Ru(0001) under 3% of biaxial tension by r2SCAN+rVV10 -> d-band center of surface-layer Ru relative to the Fermi level -1.47 eV
interstitial H near the interface of HfO2 on Si(001), 3.7 Å into the Si from interface 1, the upper (001) face of Si against HfO2, bonded to 2 Si at charge +1, bonded to 1 Si at charge -1, Fermi level at the VBM of Si, against H2 molecules by HISS (remark: one site in one model; its depth differs with its charge; not checked against measurements) -> E_form(q = -1) 2.77 eV
indium zinc oxide (amorphous, 1 In per 3 Zn), H atom (of a hydroxyl; nearest O at 1.014 and 1.49 Å; its O has Zn at 1.97 Å (which has 4 O), Zn at 1.99 Å (5 O), Zn at 2.02 Å (3 O)) at interstitial H (charge -1; as a hydroxyl; nearest metals Zn at 2.2 Å, Zn at 2.3 Å, Zn at 2.4 Å, Zn at 2.6 Å and In at 2.8 Å) by r2SCAN meta-GGA (remark: such values missed their lab check, which had only other elements; a learned potential made the glass; it may ionize in a larger cell; metals trap two of the electrons, and in HSE06 such forms are almost never as stable as charge +1) -> ²H NMR quadrupolar coupling parameter C_Q 0.161 MHz, η (EFG) 0.06
gas-phase ion-pair formation e⁻ + GaHMeCl → GaHMe⁺ + Cl⁻ + e⁻ by ωB97M-V//ωB97X-D3(BJ) (remark: not checked against measurements) -> thermodynamic threshold energy at 0 K 7.44 eV